DFT results

Compound  Space group  Case  Method  Remark  Result
Y2S2Se  Immm, #71  +6.75% shear strain between [010] and [100]  EV93  -  calculated lowest direct band-gap energy E_dir 2.472 eV
Rb5CuSb2  R-3m, #166  -  r2SCAN meta-GGA  -  calculated lowest direct band-gap energy E_dir 1.300 eV
Ga3PAsSb  C222, #21  -  HSE06 hybrid DFT  -  calculated lowest direct band-gap energy E_dir 0.974 eV; harmonic mean of the directional hole effective masses 0.146 m_0
Sn3Pt2S8Se2  P3m1, #156  -1.5% uniaxial strain along [11-20]  HSE06+D3(BJ)  -  calculated lowest direct band-gap energy E_dir 2.076 eV; E_strain 2.165 meV per atom; uniaxial stress (tension positive) -2.274 GPa
B3NP2  Imm2, #44  +3% uniaxial strain along [010], other dimensions held  HSE06 hybrid DFT  -  calculated lowest direct band-gap energy E_dir 1.879 eV
SiSe2 (silicon(IV) selenide)  Cc, #9  -  HSE06@PBE  -  calculated lowest direct band-gap energy E_dir 2.924 eV
Ga2BAs3  I-4m2  -  HSE06 hybrid DFT  -  calculated lowest direct band-gap energy E_dir 1.373 eV
SrCa5Te6  C2/m, #12  -  DFT (PBEsol)  -  calculated lowest direct band-gap energy E_dir 2.162 eV
wolframite indium orthotantalate  P2/c, #13  -  HSE06 hybrid DFT  -  calculated lowest direct band-gap energy E_dir 5.509 eV
Mg2Bi2S4BrCl  Cm, #8  -  B3LYP+SOC  -  calculated lowest direct band-gap energy E_dir 2.904 eV
SrAuSF  P4/nmm, #129  -  r2SCAN meta-GGA  -  calculated lowest direct band-gap energy E_dir 0.713 eV
SnPtO4  Cmmm, #65  -  r²SCAN0  doubtful  calculated lowest direct band-gap energy E_dir 2.471 eV
GeSbS3  R-3, #148  on the lattice of GeSbSe3  HSE06+D3(BJ)  -  calculated lowest direct band-gap energy E_dir 1.282 eV
As2Se5  Fdd2  -  r²SCAN50  -  calculated lowest direct band-gap energy E_dir 5.165 eV
AgZn3InS5  P1, #1  at 3 GPa  DSH  -  calculated lowest direct band-gap energy E_dir 3.091 eV
Nb2W2O11  R-3m, #166  -  LAK  -  calculated lowest direct band-gap energy E_dir 2.951 eV